α-Al₂O₃ (No. 167), Fe_{Al} defect, charge -2, spin 3/2, about C3 symmetry, nucleus: Al with 6 O at 1.77 to 2.03 Å, 3.1 Å from the atom with the most spin, mean of 3 alike; HSE06 (remark: the isotropic part lacks core polarization); isotropic component of the aluminum-27 hyperfine interaction: 0.67 MHz; axial hyperfine coupling constant b of ²⁷Al with A∥ = a + 2b: 0.68 MHz